DFT results

Ba4CuPt7 (No. 10), far configuration | r2SCAN+SOC | average DOS within approximately ±0.4 eV of the Fermi level 0.441 states/eV per atom